Calculated properties

Formula	Space group	System	Method	IP [eV]
Mg2Ge2As3P	C2, #5	(30-1) facet	r2SCAN	5.31
Cd11Pd(CN2)12	C2/m	(33-1) surface	r2SCAN	4.81
ZrGe4O10	P-1, #2	(-112) facet	r2SCAN	7.41
CuMoO4-III	P-1, #2	(001) facet	r²SCAN+U	8.67